At the r²SCAN+rVV10 (on a learned potential's structures, which DFT didn't relax again where its forces were small, with any size correction from that potential's own relaxations) level, Tl₃CsCl₄ (I4mm) (ion: Cl, by: vacancy, directions: 3) shows a migration barrier E_m for 3D Cl diffusion by the vacancy mechanism of 0.24 eV.